Simulation summary

[optB86b-vdW] orthorhombic Al3NbO7 in Cmcm (remark: doubtful: it includes the strain energy of another functional's geometry): formation energy per atom = -2.8 eV per atom
[r²SCAN] tetragonal AgCu4 in I4/m: formation energy per atom = 0.1 eV per atom
[r²SCAN+D3(BJ)+SOC] Cd2HgZnTeSe2S in Pm: formation energy per atom = -0.6 eV per atom
[PBEsol] rhombohedral PbSi6C2Ge5 in R3m: formation energy per atom = 0.3 eV per atom
[PET-OMAD-S (machine-learned potential)] monoclinic Cu3BiTe4 in C2/m: formation energy per atom = 0.0 eV per atom
[PET-OMAD-S (machine-learned potential)] tetragonal Zn4Sb2IBr in I-4: formation energy per atom = -0.3 eV per atom
[LDA] MgCu2SnTe4 in I-42m: formation energy per atom = -0.2 eV per atom
[PET-MAD-S 1.6+D3(BJ) (machine-learned potential)] monoclinic SrCaBi2F10 in C2: formation energy per atom = -3.3 eV per atom
[r²SCAN+rVV10] rhombohedral Mo3Te5Se in R3: formation energy per atom = -0.3 eV per atom
[PET-OMAD-S (machine-learned potential)] tetragonal CuAl3P2Se2 in P-4m2: formation energy per atom = -0.6 eV per atom
[PET-OMat-S+D3(BJ) (machine-learned potential)] monoclinic Hf2SnSSe5 in Cm: formation energy per atom = -1.0 eV per atom
[LDA] orthorhombic IrNiGeSi in Pmn21 (remark: doubtful: it includes the strain energy of another functional's geometry): formation energy per atom = -0.5 eV per atom
[SOGGA] ScHfAg4 in P4/mmm: formation energy per atom = -0.2 eV per atom
[SevenNet-0 (machine-learned potential)] orthorhombic CdZn3TeSSe2 in Amm2: formation energy per atom = -0.6 eV per atom
[r²SCAN] monoclinic SrSnS2 in Cm: formation energy per atom = -1.5 eV per atom
[rVV10] Te5Se3O16 in Pm: formation energy per atom = -1.0 eV per atom
[PET-OMat-S+D3(BJ) (machine-learned potential)] SnHg2ZnTe4 in P3m1: formation energy per atom = -0.1 eV per atom
[OFR2] orthorhombic In5P2As3 in Imm2: formation energy per atom = -0.3 eV per atom
[LDA+SOC] orthorhombic ZrAuInSn in Pmmm (remark: doubtful: it includes the strain energy of another functional's geometry): formation energy per atom = -0.4 eV per atom
[LDA] trigonal HfSnTe4 in P3m1: formation energy per atom = -0.4 eV per atom
[r²SCAN] orthorhombic FrLiZnTeSe in C2221: formation energy per atom = -1.1 eV per atom
[r²SCAN] orthorhombic NiP2 in Pnnm: formation energy per atom = -0.4 eV per atom [observed: NiP2 (C2/c): formation enthalpy = -40 kcal/mol, or -0.578 eV/atom (298 K)]
[MACE-MPA-0 (machine-learned potential)] Rb2CrBr4 in I4/mmm: formation energy per atom = -1.4 eV per atom
[WC] Hf6NiAl2 in P-62m (remark: doubtful: it includes the strain energy of another functional's geometry): formation energy per atom = -0.3 eV per atom
[SOGGA11] trigonal V3S4Se2 in P3m1 (remark: doubtful: it includes the strain energy of another functional's geometry): formation energy per atom = -0.8 eV per atom
[PET-OMat-S (machine-learned potential)] monoclinic Mg4S3Te in Cm: formation energy per atom = -1.2 eV per atom
[LDA] monoclinic Rb2Li2SnO4 in C2/m (remark: doubtful: it includes the strain energy of another functional's geometry): formation energy per atom = -2.0 eV per atom
[r²SCAN] AuZnGa in P-62m: formation energy per atom = -0.1 eV per atom
[rVV10] hexagonal InAl3S4 in P63mc: formation energy per atom = -0.9 eV per atom
[PET-OMat-S (machine-learned potential)] triclinic Cd2SnSiAsSb3 in P1: formation energy per atom = 0.0 eV per atom
[PBEsol] orthorhombic Cu2CdHfS2Se2 in Fmm2: formation energy per atom = -0.7 eV per atom
[rVV10] hexagonal Mg3RhAl3Si2 in P-62m: formation energy per atom = -0.3 eV per atom